Ir3Sr2O9 [#197] | DFT (r2SCAN) | D(EF) with spin-orbit interaction 0.34 per eV per atom
IrMg2Si2 [#127], 193Ir nuclear gamma resonance (NGR) spectrum | DFT (r2SCAN) | Mössbauer quadrupole splitting of iridium 6.22 mm/s | electric field gradient Vzz at Ir 40.4 ×10²¹ V/m² | asymmetry parameter η of the Ir EFG tensor 0.00
double perovskite tricalcium tungstate, antisite tungsten on the calcium sublattice (WCa), 2a (0, 0, 0) | r2SCAN with HSE06 band edges | (+4/+3) level relative to the valence band maximum 3.38 eV | (+4/+3) level's depth below the conduction band minimum 1.30 eV | (+3/+2) level relative to the valence band maximum 3.65 eV | (+3/+2) level's depth below the conduction band minimum 1.03 eV | (+2/+1) level relative to the valence band maximum 3.73 eV | (+2/+1) level's depth below the conduction band minimum 0.95 eV
rhombohedral yttrium oxyfluoride [#166], antisite fluorine on the oxygen sublattice (FO), in the growth limit that most favours this defect | r2SCAN with HSE06 band edges | formation energy at the VBM for charge state +1 -4.93 eV